With vdW-DF-C09, we obtain for orthorhombic Sr-Ag compound Sr₂Ag (Pnnm) (remark: without LO-TO splitting) an ω_max(Γ) of 149 cm⁻¹. Calculations on orthorhombic Li₃Ti₃Ir₃SnSi₂ (Imm2) ((100) plane strained biaxially by +0.75%) with r²SCAN (remark: without LO-TO splitting) yield an ω_max(Γ) of 478 cm⁻¹.